We ran DFT-HSE06 on the (110) facet of beta-cobalt pyrophosphate (15.0 Å thin film) and found that its net magnetic moment μ is 0.55 μB per atom.